Calculated properties

Formula  Symmetry  Theory  Spin contribution to the Mo magnetic moment [μ_B]
dimolybdenum trisulfide  P2₁/m  PBE  0.00
MoF5  C2/m  r2SCAN+U+rVV10  0.49
MoOCl2  C2/m  HSE06  0.74
delta-molybdenum mononitride  P6₃mc  BEEF-vdW  0.00
Ge₃Mo₅  P6₃/mcm  revPBE+D3  0.00
molybdenum tribromide  Pmmn  r2SCAN+U+rVV10  2.25
beta-dimolybdenum nitride  -  PBE0  0.00
monoclinic molybdenum dioxide  P2₁/c  PBEsol  0.00
lacunar spinel GaMo₄S₈  F4̄3m  r2SCAN+D3  0.18
molybdenum diiodide  Cmce  MS2  0.00